DFT results

r²SCAN+rVV10 run on unsupported (011) nanosheet comprising 4 cationic layers of orthorhombic Pca21-Hf0.5Zr0.5O2, polar along c, Hf and Zr ordered in alternate layers, positive face carrying 1 extra OH⁻ and negative face 1 extra H⁺ per 37 Å² (remark: not checked against measurements; sensitive to the arrangement of H; the k-mesh can miss a band edge) finished: electron affinity of the P+ face measured from the bulk EC = 2.71 eV, bulk-based EA of the negatively polarized surface = 1.57 eV
one-shot HSE06 on r²SCAN+rVV10 orbitals and geometries run on freestanding (011)-oriented monoclinic ZrO2 (P21/c) thin film with a thickness of 12 cation layers, bare surfaces (remark: not checked against measurements; the k-mesh can miss a band edge) finished: bulk-referenced electron affinity (average of the two surfaces) = 1.70 eV
one-shot HSE06 on r²SCAN+rVV10 orbitals and geometries run on unsupported (011) nanosheet comprising 8 cationic layers of orthorhombic Pca21-HfO2, polar axis c, positive face has 1 O swapped out for N and negative face gains an equal number of H⁺ per 37 Å² cell (remark: not checked against measurements; sensitive to the arrangement of H; the k-mesh can miss a band edge) finished: electron affinity of the P+ face measured from the bulk EC = 0.94 eV, bulk-based EA of the negatively polarized surface = 0.65 eV
one-shot HSE06 on r²SCAN+rVV10 orbitals and geometries run on a free-standing (001) film of 2 cation layers cut from anatase (I41/amd) TiO2, bare (remark: not checked against measurements; one-shot gaps come out too wide in this compound; the k-mesh can miss a band edge) finished: bulk-referenced electron affinity (average of the two surfaces) = 3.28 eV